Computed values

PBE0@PBE gives wurtzite GaN in P63mc (-0.75% biaxial strain in the (0001) plane) a calculated electronic band gap of 3.63 eV. In the lab, unstrained GaN (wurtzite, P63mc) shows a band gap of 3.39 eV (298 K).
PBE gives tetragonal MgSnP2 in I-42d (remark: doubtful) a static dielectric constant of 12.0.